DFT results

Formula, Symmetry, Functional, Mean atomic volume [Å3/atom]
intermetallic V2Cr2Mn, Cmcm, r2SCAN, 12.9
intermetallic Ca2CuGa3Al4, P-4m2, r2SCAN, 19.2
ErSCl, Pmmn, r2SCAN+rVV10, 25.7
Cr4Ni5Rh4, I4/m, r2SCAN, 12.4
cesium neptunium bromide Cs3Np2Br9, R-3c, r2SCAN+U, 39.7
Na2AgBr3, Immm, r2SCAN+rVV10, 24.9
potassium sodium cadmium fluoride K3NaCd2F9, P-3m1, r2SCAN, 16.1
Ac2GeCl2, P-3m1, r2SCAN+rVV10, 31.4